rhombohedral LaAlO3 in R-3c, Si on Al's site, charge +1, S6 symmetry by PBEsol at r2SCAN's lattice => average Si–O bond length over 6 bonds to the defect Si 1.818 angstrom